First-principles data

[r²SCAN+rVV10] polar orthorhombic (Pca21) ZrO2 with Ce on 12.5% of the cation sites, with the dopants filling adjacent cation planes in turn, normal to the polar phase's c axis, stress-free, Zr28Ce4O64 cell, uniform polarization reversal with the polar and spacer layers swapping roles: volume per cation at the transition state = 34.81 Å3, calculated bandgap (at the transition state) = 2.42 eV
[ωB97M-V/SMD//B3LYP-D4 with no outer waters] the aqueous equilibrium [Zn(NH3)5]²⁺ + NH3 ⇌ [Zn(NH3)6]²⁺ (remark: this method missed its lab check; the method's mean absolute error on like measurements is 8.1 log units): log10 of the complex formation constant at 25 °C = -1.2, ΔG° of reaction at 25 °C = 6.9 kJ mol⁻¹
[transition-state theory on rev-vdW-DF2//r²SCAN+rVV10 (no better than guessing on published processes)] pair of bare Mo(110) and, as its reference, amorphous SiO2 with 4.1 OH/nm², initial uptake of tetrakis(ethylmethylamido)hafnium with no inhibitor, P_prec = 10 Pa (remark: this method missed its lab check on sticking probabilities; first steps on ideal surfaces, not a film's selectivity; one patch of a glass that a learned potential made; the slab has a lower form; this approach missed its lab check on selectivity; uptake on Mo(110) may be too high; uptake on SiO2 may be too high): orders of magnitude by which uptake on Mo(110) is faster than on SiO2 at 150 °C = 0.0, orders of magnitude by which uptake on Mo(110) is faster than on SiO2 at 250 °C = 0.0, orders of magnitude by which uptake on Mo(110) is faster than on SiO2 at 350 °C = 0.0
[r2SCAN] antiperovskite AlSc3C, at the r2SCAN equilibrium geometry (remark: its Fermi surface is small, so slight doping could change this greatly): average Fermi velocity = 2.55 ×10⁵ m/s